At the r2SCAN+rVV10 level, sodium lithium iodide (Na2LiI3) [Immm] shows an E(VB) − E(VB−1) of 0.00 eV. According to r²SCAN, La2MgRh5B2 [P4/mbm] has a σ_abs/V for a small spherical nanoparticle in water at λ = 400–700 nm of 15 μm²/μm³ and a σ_abs/V for a small spherical nanoparticle in water at λ = 700–1350 nm of 7.3 μm²/μm³.